Simulation summary

[GGA-PBEsol] Cd1 Pb2 Se2 Te1 [P-3m1, #164] (remark: doubtful): effective mass of electrons = 0.21 m_0